First-principles data

At the r2SCAN+rVV10 level, a shorted capacitor of polar (Pca21) Hf0.5Zr0.5O2 (001) between RuAl(110) electrodes (4 cation planes thick, ordered alloy, CsCl-type RuAl strained to fit the film, abrupt single-domain model, polarization counted from cubic fluorite, at the interface that the polarization points away from) (remark: not checked against measurements) shows an O(film)–Al(electrode) contacts per unit interface area of 7.6 per nm², a minimum distance between O in the film and Al in the electrode of 1.82 Å, a ⟨d⟩ of O(film)–Al(electrode) contacts of 1.87 Å, an O(film)–Ru(electrode) contacts per unit interface area of 11.4 per nm², a minimum distance between O in the film and Ru in the electrode of 2.13 Å and a ⟨d⟩ of O(film)–Ru(electrode) contacts of 2.22 Å.

According to r2SCAN+rVV10, a shorted capacitor of wurtzite Al0.67Sc0.33N (0001) between Al(111) electrodes (8 cation planes thick, ordered alloy with zigzag chains of the rarer cation, fcc Al strained to fit the film, abrupt single-domain model, with 1/3 O added for each outermost cation at its top interface, polarized toward the top interface, at the interface that the polarization points toward) (remark: not checked against measurements; an electrode reconstructed) has an O(film)–Al(electrode) contacts per unit interface area of 10.9 per nm², a minimum distance between O in the film and Al in the electrode of 1.94 Å, a ⟨d⟩ of O(film)–Al(electrode) contacts of 1.94 Å, an interfacial density of contacts between film Al and electrode Al atoms of 3.6 per nm², a minimum Al–Al contact distance across the film/electrode interface of 2.74 Å and an average Al(film)–Al(electrode) contact distance of 2.74 Å.